Simulation summary

We ran r2SCAN+rVV10 on the reaction In-O + H2S → In-SH + H-O of one molecule with one In-O bond in amorphous InGaZnO4 (at one 2.12 Å bond picked as typical, with the attacked In bonded to 5 O, and the leaving O to 4 In at angles of 90°, 99° and 117° to the bond, at the transition state) (remark: a learned potential made the glass; other bonds change too; the attacked bond doesn't fully break) and found that its Bader atomic charge Q of the attacked indium centre is 1.90 e, its leaving O Bader charge is -1.24 e, its partial charge (Bader) on the molecule's S is -0.20 e and its QTAIM charge of the transferred H atom is 0.31 e.